crystal  symmetry  system  functional  remark  result
the transition state in the aqueous cleavage of the Zr-O bond of Zr(OSiH3)2(OH)-OSiH3 (a cluster model of a silicate of Zr) by OH⁻  -  3 further explicit waters, etchant at 1 mol/L, hydrolysis; at this point: Zr-O breaks  B3LYP-D4/C-PCM  the vibrations don't confirm a saddle  distance between the central Zr and the leaving O 3.402 Å; imaginary-mode frequency ν_i (magnitude) 29 cm-1
tetragonal SrTiO3  -  Ir_Ti, charge +1, spin 1, about C1 symmetry, nucleus: O with 1 Ir at 1.88 Å, 1 Ti at 2.13 Å and 2 Sr at 2.68 to 2.69 Å, 1.88 Å from the atom with the most spin  r²SCAN on HSE06 geometries  some of the distortion may be the host's own; in a test radical the isotropic part was over 25% off the all-electron value  isotropic hyperfine interaction with the oxygen-17 nucleus -16.4 MHz; anisotropic ¹⁷O hyperfine coupling constant b (A∥ = a + 2b) 10.9 MHz
In interstitial in a-Ga2O3  -  charge +1, Fermi level at mid-gap, mean over cells' lowest sites  r²SCAN  not checked against measurements; a learned potential made the glass; charge or spin leaves the guest in some cells  incorporation energy with respect to bulk In -1.16 eV; solution energy relative to a free indium atom -3.56 eV
I atom on the mixed Co/Si-terminated CoSi(100) surface bearing 4.3 PF3/nm²  -  1.17 nm² cell  rev-vdW-DF2  this method missed its lab check on clean surfaces  adsorption energy E_ads (negative = bound) -2.57 eV; change in adsorption energy relative to the clean surface (positive = weaker binding) 0.13 eV
CO⁺ + Fe(CO)3(N2) + 2e⁻ fragmentation channel of gas-phase Fe(CO)4(N2) under electron impact  -  -  ωB97M-V//ωB97X-D3(BJ)  the double hybrid and the other functionals disagree  0 K thermochemical threshold energy 15.26 eV
surface reaction Ni(CO)4(a) → Ni(CO)3(a) + CO(a) on Si-terminated NiSi2(111) with Ni preadsorbed at 15.6 atoms nm⁻²  -  1.15 nm² cell  harmonic transition-state theory on rev-vdW-DF2  this method missed its lab check on clean surfaces' barriers; an adsorbed state may be short-lived; it may split as it lands; the saddle is mainly another motion than the bond's breaking  base-10 logarithm of the forward reaction rate constant in s⁻¹ at 200 °C 11.4; base-10 logarithm of the forward reaction rate constant in s⁻¹ at 300 °C 11.6; base-10 logarithm of the forward reaction rate constant in s⁻¹ at 400 °C 11.7
wet-etch step in which F⁻, with NH4⁺ present, breaks the Si-Si bond of SiH2-Si on an edge of a ten-atom silicon cluster terminated by H (cluster model of the (100) Si face), in aqueous solution  -  3 further explicit waters, etchant at 1 mol/L, its parts already together, associative path  r²SCAN-D4/SMD//B3LYP-D4  this method missed its lab check  effective activation Gibbs energy at 25 °C (maximum rise above the lowest preceding minimum, reactants included) 99.2 kJ mol⁻¹; log10 of the pseudo-first-order Eyring rate constant per bond in s⁻¹ at 25 °C and 1 mol/L preassociated etchant -4.6
SiHCl3/PF3-covered tetragonal MoSi2(112) (Si-terminated, 4.0 PF3/nm²)  -  1.24 nm² cell  rev-vdW-DF2  an adsorbed state may be short-lived; the layer has a lower arrangement that the search missed; the search may have missed a lower arrangement of the layer  net charge of the adsorbed species by Bader analysis 0.01 e; Δφ on adsorption 0.09 eV; top harmonic vibrational frequency of the adsorbed species 2248 cm-1
monoclinic ZrO2  -  Mg_Zr–Hf_Zr, charge -1, spin 1/2, about C1 symmetry, nucleus: O with 3 Zr at 2.03 to 2.18 Å, 2.87 Å from the atom with the most spin  DD-PBE0 on HSE06 geometries  this charge is never the stable one  isotropic hyperfine interaction with the oxygen-17 nucleus -4.69 MHz; anisotropic ¹⁷O hyperfine coupling constant b (A∥ = a + 2b) -5.67 MHz; electric quadrupole interaction constant eQV_zz/h of O-17 -0.98 MHz; atomic spin population (Voronoi partitioning) 0.032 electrons
CH2OH on the (321) surface of molybdenum precovered with 9.0 CO species per nm²  -  1.11 nm² cell  RPBE//rev-vdW-DF2  the same calculation in rev-vdW-DF2 missed its lab check on clean surfaces; the layer rearranges into a higher form than its reference, and a lower one may exist; the layer has a lower arrangement that the search missed; the search may have missed a lower arrangement of the layer  formation energy E_f with respect to gaseous CH4, H2O and H2 1.98 eV; change in adsorption energy relative to the clean surface (positive = weaker binding) 1.00 eV
Rh (fcc) sigma-9 (221)[1-10] symmetric tilt boundary containing Mg  -  substituting for Rh 1.7 Å from the boundary plane, one solute atom per 0.87 nm²  r²SCAN  this method missed its lab check  segregation energy relative to a substitutional site in bulk Rh (negative = favorable segregation) -0.12 eV
amorphous gallium zinc oxide with an atomic Ga:Zn ratio of 2:1  -  Zn atom (bonded to 4 O at 1.90 to 2.09 Å), defect-free, quenched sample 8  r²SCAN  such values missed their lab check; a learned potential made the glass  ⁶⁷Zn quadrupole coupling constant (C_Q) 25.3 MHz; quadrupole asymmetry parameter η 0.83
initially bare β-Si3N4(10-10), after adsorbing 13.6 H per nm²  -  1.32 nm² cell  r²SCAN+rVV10  a rebuilt layer, which a real surface needn't reach  pre-modification mean Bader charge, lifted surface N bonded to 3 added H -2.28 e; average Bader charge after modification on lifted surface N bonded to 3 added H -1.08 e
3C-GaP  -  Mg_Ga–Mg_Ga, charge -1, spin 1/2, about C2v symmetry, nucleus: Ga with 4 P at 2.31 to 2.37 Å, 2.31 Å from the atom with the most spin, mean of 2 alike  DD-PBE0 on HSE06 geometries  probably depends on the cell's size; the isotropic part lacks core polarization  ⁶⁹Ga isotropic hyperfine coupling -36.0 MHz; anisotropic part (A∥ − a_iso)/2 of the ⁶⁹Ga hyperfine interaction -1.09 MHz
CaNiIn4  Cmcm  -  RPBE  not checked against measurements  Fermi surface area (both spin channels included) 18.6 Å⁻²; Fermi velocity averaged over the Fermi surface 7.78 ×10⁵ m/s; Fermi-level DOS per atom 0.393 states/(eV atom)
amorphous indium gallium oxide with an atomic In:Ga ratio of 1:1  -  O atom (bonded to 2 In and 1 Ga; 2.24 Å from the defect) at an O vacancy (charge +2; the missing O was bonded to 1 In and 2 Ga; nearest metals In at 2.2 Å, Ga at 2.4 Å, Ga at 2.8 Å, In at 2.9 Å and In at 3.4 Å)  r²SCAN  such values missed their lab check; a learned potential made the glass; includes a lasting rearrangement of the glass  ¹⁷O NMR quadrupolar coupling parameter C_Q 4.35 MHz; quadrupole asymmetry parameter η 0.53
clean alpha-Al2O3 (1-102)  -  ordered monolayer of the phosphonic acid C18H39O3P (R-PO(OH)2 → RPO3H* + H*, R = octadecyl, H* on a surface anion), 4.11 molecules per nm², 1 per cell  rev-vdW-DF2  not checked against measurements  SAM formation energy per molecule vs the unfunctionalized surface and gas-phase precursor (negative if exothermic) -5.46 eV; monolayer formation energy per unit area from the uncoated surface and the gas (negative if favourable) -22.4 eV/nm²
N diffusion along the coincidence interface of Ru(0001) with Ti(0001)  -  matched at 16:13 surface cells, rotated by 13.9°, Ti strained by 2.2% and 2.2%  RPBE  the same calculation in r2SCAN missed its lab check; an idealized interface; the defect probably lies lower away from the interface  energy difference between interstitial N and the most stable state of N there 0.00 eV
transition state for conversion of SnClI3 and HI into SnI4 and HCl by homogeneous vapor-phase protonolysis  -  singlet path  ωB97X-D3(BJ)  -  H-Cl distance (forming bond) 1.53 Å; Mayer bond order (MBO) of the H–Cl bond being formed 0.47
Hf at the Cu/TaN coincidence phase boundary, (111) plane of Cu against the Ta-terminated (0001) plane of WC-type TaN  -  substituting on the most open Cu site, one solute atom per 0.66 nm², matched at 4:3 surface cells, rotated by 30°, TaN strained by -0.6% and -0.6%  r²SCAN  not checked against measurements; an idealized interface, with no sites tried inside the TaN  segregation energy relative to a substitutional site in bulk Cu (negative = favorable segregation) -0.16 eV
hexagonal La2O3  P-3m1  Zr on La's site, charge -1, atom: O with 5 La at 2.48 to 2.81 Å, 3.4 Å from the defect  PBEsol ΔSCF on r²SCAN geometries  such values missed their lab check  O 1s BE shift referenced to the same crystallographic site in the pristine host -0.28 eV; O 1s core-level binding energy shift relative to the average over O sites in the perfect crystal -0.54 eV
Hf0.25Zr0.75O2:Ga (Pca2₁, 6.25% cation-site substitution, 1.56% of O sites vacant for charge balance)  -  stress-free, one quasi-random Zr23Hf7Ga2O63 cell, single domain, axis 1 the long one and 3 along the polarization as counted from fluorite  HSE06  not checked against measurements  piezoelectric coefficient d33 -0.8 pm/V; piezoelectric coefficient d31 -4.8 pm/V; piezoelectric coefficient d32 -2.7 pm/V; piezoelectric coefficient d15 -5.6 pm/V; piezoelectric coefficient d24 11.4 pm/V; substrate-clamped piezoelectric response d33,f along c -2.82 pm/V
fivefold site of GaF3(01-12)  -  ligand transfer F* + SiCl2(CH3)2 → Cl* + SiFCl(CH3)2, which hands Cl to a top Ga atom (originally bonded to 5 F), 2.01 nm² cell  RPBE//r²SCAN+rVV10  not checked against measurements; the ligand ends on another atom  ΔE_r from the lowest-energy bound state found to the separated products 0.21 eV
thermal ALD of ZrAl3 on Al-terminated D023-ZrAl3(110) from Zr(N(CH3)2)4, then Al(N(CH3)2)3, then H2  -  doses: 10 Pa for 2 s then 100 Pa for 10 s then 100 Pa for 10 s, with 5 s purges  a mean-field microkinetic model on rev-vdW-DF2 (worse than guessing on published processes)  this model missed its lab check; growth from the precursor alone may be false; the model has no sink for the precursor's carbon, so any that stays limits growth; saturation is unsure, as dense layers rebuild the surface; self-limited growth, with solid C favoured; the precursor alone deposits more if its residues can form a compound  net Al atom uptake per ALD cycle at 300 °C 5.0 atoms/nm²; net Zr atom uptake per ALD cycle at 300 °C 1.7 atoms/nm²
bare AlN(10-10)  -  C atom (in C12H10Co2O6; bonded to O, C and 2 Co) of reacted dicobalt hexacarbonyl tert-butylacetylene (rearranged), coverage 0.59 per nm²  r²SCAN ΔSCF on r²SCAN+rVV10 geometries  not checked against measurements; other products may be lower; less sure, as electrons probably drifted into a level that the hole pulls down  core-level C 1s binding-energy shift (relative to C bonded to O and Co in gaseous CCTBA, a mean over 6 such atoms) -2.12 eV; final-state (screening) part of the C 1s shift (relative to C bonded to O and Co in gaseous CCTBA, a mean over 6 such atoms) -2.00 eV
SiF3-NHSiH3 + HF reaction in water (Si–N bond breaking, silicon nitride cluster model)  -  2 further explicit waters, etchant at 1 mol/L, associative path  DLPNO-CCSD(T)/CBS//B3LYP-D4 plus ωB97M-V/SMD solvation  this method missed its lab check  free energy of the pre-reaction complex with respect to the isolated reactants at 25 °C 32.3 kJ mol⁻¹; Gibbs energy of activation for TS1 measured from the separated reactants (Si-F formation and H transfer, 25 °C) 40.8 kJ mol⁻¹; free-energy difference at 25 °C (first intermediate, an adduct, minus separated reactants) 24.7 kJ mol⁻¹; G_rel of intermediate 2 (adduct, 25 °C, reference: reactants at infinite separation) -20.5 kJ mol⁻¹; free energy of the Si–O bond-forming transition state TS3 relative to the isolated reactants at 25 °C -11.0 kJ mol⁻¹; Gibbs energy ΔG at 25 °C of the third intermediate (an adduct) referenced to infinitely separated reactants -41.7 kJ mol⁻¹
N_i near the SiO2/Si(001) interface in model 2  -  1.3 Å into the Si from interface 1, bonded to 3 Si at charge +1, bonded to 3 Si at charge -1  HSE06  one site in one model; the defect moves or rebonds away from this site  total spin magnetization in charge state 0 1 Bohr magnetons; nearest-neighbour distance of the N atom (N–Si), q = 0 1.723 Å; atomic charge of N in the intrinsic atomic orbital basis, charge state 0 -1.05 e; max. Hirshfeld spin per atom (Si, q = 0) 0.32 Bohr magnetons
unpassivated germanium (100) in the p(2×2) tilted-dimer structure  -  N atom (bonded to 2 C and Zr) of intact adsorbed ZrCp(NMe2)3, coverage 0.78 per nm²  HSE06 ΔSCF on r²SCAN+rVV10 geometries  not checked against measurements; less sure, as electrons probably drifted into a level that the hole pulls down  N 1s core-level binding-energy shift relative to N bonded to 2 C and Zr in gaseous ZrCp(NMe2)3, averaged over 3 such atoms 1.24 eV
H2O2/HCl-mediated oxidation of the Si-Si bond of SiH(OSiH3)(SiH3)-SiH3 (cluster model for native silicon oxide) in water  -  3 further explicit waters, etchant at 1 mol/L, its parts already together, one-step oxidation  ωB97M-V/SMD//B3LYP-D4  this method missed its lab check  effective activation Gibbs energy at 25 °C (maximum rise above the lowest preceding minimum, reactants included) 113.2 kJ mol⁻¹; log10 of the pseudo-first-order Eyring rate constant per bond in s⁻¹ at 25 °C and 1 mol/L preassociated etchant -7.0
free-standing HfO2 slab (parent phase: polar orthorhombic Pca21, orientation: (111), cation layers: 6)  -  polar axis c, with 1 × (OH⁻ added on the positive face and H⁺ added on the negative face), doped with 2 N for O and 1 O vacancy per 45 Å² cell, dopants in the outermost cation layer at the polarization's positive face  LDA on r²SCAN+rVV10 geometries  not checked against measurements; includes a lasting rearrangement of the host; sensitive to the arrangement of H  Δ[E_vac(+P face) − E_vac(−P face)] on doping -0.01 eV
4H-SiC  -  Mg_Si–As_Si, 4H polytype, charge -1, on the Si site with 4 C at 1.88 to 1.89 Å  r²SCAN  -  Bader effective charge of an individual C atom at a distance of 3.5 Å from the defect center -2.76 e; mean Bader charge per atom for 3 Si atoms lying 4.1 Å from the defect center 2.75 e; Bader effective charge of an individual Si atom at a distance of 4.6 Å from the defect center 2.75 e
MgO  Fm-3m, #225  Li_Mg–Li_Mg, charge -1, spin 1/2, about C2v symmetry, nucleus: O with 6 Mg at 2.10 to 2.17 Å, 2.78 Å from the atom with the most spin  PBEsol on HSE06 geometries  HSE06, which gave the structure, may spread the hole too far  isotropic hyperfine interaction with the oxygen-17 nucleus -6.46 MHz; anisotropic ¹⁷O hyperfine coupling constant b (A∥ = a + 2b) -16.2 MHz; electric quadrupole interaction constant eQV_zz/h of O-17 -1.80 MHz; atomic spin population (Voronoi partitioning) 0.103 electrons